DFT results

PdCuZn2 (space group P4/mmm, #123), substitutional In impurity at the Pd site (InPd), on 1 of 8 sublattice sites by DFT-LDA => DOS near EF (about ±0.4 eV) 0.305 states/eV per atom
Hf2MoZn2 (space group Cmmm, #65), substitutional W impurity at the Mo site (WMo), on 1 of 7 sublattice sites by r2SCAN+SOC => DOS near EF (about ±0.4 eV) 0.693 states/eV per atom
SnPb2CdS4 (space group P4/mmm, #123) by DFT (PBEsol) => DOS near EF (about ±0.4 eV) 0.136 states/eV per atom
La2BiTe (space group R-3m, #166), substitutional Se impurity at the Te site (SeTe), on 1 of 7 sublattice sites by r2SCAN+SOC => DOS near EF (about ±0.4 eV) 0.474 states/eV per atom